Calculated properties

TiMoH [Cm] by PBE+D2 -> computed E_gap 0.00 eV
NbTi2ReS8 [P3m1], on the lattice of NbW2ReS8 by LDA -> mean density of states in a window of roughly ±0.4 eV centred on EF 0.511 states/eV per atom
MnCd3 [P4/mmm] by PET-OMat-S (machine-learned potential) (remark: doubtful: it relaxed to a cell whose proportions differ from the given one's by over 8%) -> modulus of rigidity (Hill average) 27.65 GPa, Hill-averaged Young's modulus 69.50 GPa, elastic stiffness constant C11 60.47 GPa, elastic stiffness constant C12 41.57 GPa, elastic stiffness constant C13 40.92 GPa, elastic stiffness constant C33 61.11 GPa
perovskite rubidium manganese fluoride by LAK -> volume 15.1 Å^3/atom
copper(II) iodide [P4/mmm] by r2SCAN+D4 (remark: doubtful: it includes the strain energy of another functional's geometry) -> formation energy from the elements -0.10 eV per atom
Cd5ZnSSe5 [Cm], +2.4% uniaxial strain parallel to [010] by PBE -> volume 28.3 Å^3/atom
SnCuO2 [P4mm] by optB86b-vdW+U -> volume 15.5 Å^3/atom
In3AlAs4 [Pmmm], on the lattice of In3AlSb4 by PBE -> mean density of states in a window of roughly ±0.2 eV centred on EF 0.418 states/eV per atom